Calculated properties

Crystal & Symmetry & Case & Functional & Result \\
\hline
Lu$_2$O$_2$S & No. 164 & - & r2SCAN & B$_0$ 137 GPa \\
Rb$_2$GeTeO$_6$ & No. 163 & - & HSE06 & theoretical VBM–CBM gap 4.56 eV \\
RbLiIr4B4 & P4/mmm & - & PBE & net magnetic moment μ 0.00 μB/atom \\
SrWS4 & I-42m & (110) surface & HSE06, with the vacuum from r²SCAN+rVV10 & HSE06 ionisation potential (IP) for the lowest-energy facet 6.25 eV; electron affinity (EA) from the HSE06 hybrid functional 4.69 eV \\